[ωB97M-V/SMD//B3LYP-D4] H3O⁺-assisted cleavage of the Ge–N bond in GeF3-NH2 (a model cluster for the oxidized germanium nitride surface) by HF in water, 3 additional explicit water molecules, 1 M preassociated etchant, associative pathway (remark: this method missed its lab check): electronic energy of the third intermediate relative to the separated reactants (adduct) = -176.2 kJ/mol, electronic energy of the fourth transition state relative to the separated reactants (Ge-N breaks and H transfer) = -74.9 kJ/mol, electronic energy of the product complex relative to the separated reactants = -195.7 kJ/mol
[ωB97M-V/SMD//B3LYP-D4] HF attack on the Si-Si bond of SiH(NH2)2-SiH3 in water (cluster model of silicon-rich silicon nitride), 3 additional explicit water molecules, 1 M etchant, associative mechanism (remark: this method missed its lab check): electronic energy of the third intermediate relative to the separated reactants (adduct) = -140.2 kJ/mol, electronic energy of the fourth transition state relative to the separated reactants (Si-Si breaks) = -88.5 kJ/mol, electronic energy of the fourth intermediate relative to the separated reactants (with the bond broken and a new group on the center) = -116.3 kJ/mol, electronic energy of the fifth transition state relative to the separated reactants (H transfer) = -98.9 kJ/mol, electronic energy of the product complex relative to the separated reactants = -246.0 kJ/mol
[ωB97M-V/SMD//B3LYP-D4] reaction of the F⁻ anion with Si(OSiH3)F2–OSiH3 (model compound for SiO2) that cleaves the Si–O linkage in water, 4 additional explicit water molecules, 1 M etchant, associative mechanism (remark: this method missed its lab check): electronic energy of the third intermediate relative to the separated reactants (adduct) = -59.8 kJ/mol, electronic energy of the fourth transition state relative to the separated reactants (Si-O breaks) = -56.3 kJ/mol, electronic energy of the product complex relative to the separated reactants = -81.1 kJ/mol
[ωB97M-V/SMD//B3LYP-D4] acid hydrolysis of the Si–N bond in the SiBN cluster model SiF3-NHBH2 by aqueous H3O⁺, 3 additional explicit water molecules, 1 M etchant, associative mechanism (remark: this method missed its lab check; probably too high, as the hydronium must stay beside the bond): electronic energy of the third intermediate relative to the separated reactants (adduct) = -35.3 kJ/mol, electronic energy of the fourth transition state relative to the separated reactants (Si-N breaks and H transfer) = 11.2 kJ/mol, electronic energy of the product complex relative to the separated reactants = -55.8 kJ/mol
[ωB97M-V/SMD//B3LYP-D4] acid hydrolysis of the Si–O bond in the SiO2 cluster model Si(OH)F2-OSiH3 by aqueous H3O⁺, 6 additional explicit water molecules, 1 M etchant, associative mechanism (remark: this method missed its lab check; probably too high, as the hydronium must stay beside the bond): electronic energy of the third intermediate relative to the separated reactants (adduct) = -21.5 kJ/mol, electronic energy of the fourth transition state relative to the separated reactants (Si-O breaks) = -22.5 kJ/mol, electronic energy of the product complex relative to the separated reactants = -34.1 kJ/mol
[ωB97M-V/SMD//B3LYP-D4] breaking by water, helped by NH3, of the Si-Si bond of an edge SiF2-Si on a ten-atom silicon cage capped with H (a (100)-face cluster model of silicon), in aqueous solution, 3 additional explicit water molecules, 1 M etchant, associative mechanism (remark: this method missed its lab check): electronic energy of the third intermediate relative to the separated reactants (with the bond broken and a new group on the center) = -67.4 kJ/mol, electronic energy of the fourth transition state relative to the separated reactants (H transfer) = -55.4 kJ/mol, electronic energy of the product complex relative to the separated reactants = -154.9 kJ/mol
[ωB97M-V/SMD//B3LYP-D4] the aqueous cleavage of the Zr-O bond of Zr(OH)3-OZr(OH)3 (a cluster model of ZrO2) by HF2⁻, no further explicit waters, etchant at 1 mol/L, a path on which the metal first binds the new group (remark: this method missed its lab check; includes the metal's uptake of water; the metal may hold too few waters; with so few waters the separated reactants lie too high, so the etchant seems too reactive; forms with a further bridge, which can be much lower, were left out): electronic energy of the third intermediate relative to the separated reactants (with the bond whole and a new group other than water on the metal) = -168.3 kJ/mol, electronic energy of the fourth transition state relative to the separated reactants (Zr-O breaks) = -115.3 kJ/mol, electronic energy of the product complex relative to the separated reactants = -123.8 kJ/mol
[ωB97M-V/SMD//B3LYP-D4] H2O2-mediated Hf–O bond scission in the HfO2 model cluster HfF3-OHf(OH)3 in water without cleavage of the etchant's O–O bond, 3 additional explicit waters, etchant concentration 1 mol/L, via initial coordination of the entering group to the metal (remark: this method missed its lab check; includes the metal's uptake of water; the metal may hold too few waters; forms with a further bridge, which can be much lower, were left out): electronic energy of the third intermediate relative to the separated reactants (with the bond whole and a new group other than water on the metal) = -209.5 kJ/mol, electronic energy of the fourth transition state relative to the separated reactants (Hf-O breaks) = -156.5 kJ/mol, electronic energy of the product complex relative to the separated reactants = -171.8 kJ/mol
[ωB97M-V/SMD//B3LYP-D4] hydrolytic scission of the Si–N linkage of Si(OSiH3)3-NHSiH3, a molecular model of silicon oxynitride, facilitated by NH3 in aqueous medium, 3 additional explicit water molecules, 1 M etchant, associative mechanism (remark: this method missed its lab check): electronic energy of the third intermediate relative to the separated reactants (adduct) = -52.0 kJ/mol, electronic energy of the fourth transition state relative to the separated reactants (Si-N breaks) = -45.1 kJ/mol, electronic energy of the product complex relative to the separated reactants = -83.2 kJ/mol
[ωB97M-V/SMD//B3LYP-D4] aqueous cleavage of the Si-O bond of Si(OSi(OH)3)F2-OSi(OH)3 (a cluster model of SiO2) by HF2⁻, 3 additional explicit water molecules, 1 M etchant, associative mechanism (remark: this method missed its lab check): electronic energy of the third intermediate relative to the separated reactants (adduct) = -107.5 kJ/mol, electronic energy of the fourth transition state relative to the separated reactants (Si-O breaks) = -90.9 kJ/mol, electronic energy of the product complex relative to the separated reactants = -107.5 kJ/mol